DFT results

ZnTe:As ([As] = 10^18.3 cm⁻³, growth temperature 700 °C, anion share 0); VASP (PBEsol) (remark: in holes, at the solubility limit); doping limit in cm⁻³ (log10): 20.19
zinc-doped GaSb with a dopant concentration of 10^20.02 cm⁻³, annealed at 400 °C after growth at 700 °C, an anion share of 0.65 and a hydrogen partial pressure of 10^−1 bar; our DFT code (r²SCAN) (remark: in holes, at the solubility limit); doping limit in cm⁻³ (log10): 20.79
Tl-doped (10^19.04 cm⁻³) SnS alloyed with 50% SnSe and grown at 300 °C with an anion share of 1; VASP (PBEsol) (remark: in holes, at the solubility limit); doping limit in cm⁻³ (log10): 20.49
beryllium-doped BP with a dopant concentration of 10^19.4 cm⁻³, annealed at 575 °C after growth at 1100 °C, an anion share of 0.5 and a hydrogen partial pressure of 10^−3 bar; our DFT code (r²SCAN) (remark: in holes, at the solubility limit); doping limit in cm⁻³ (log10): 19.13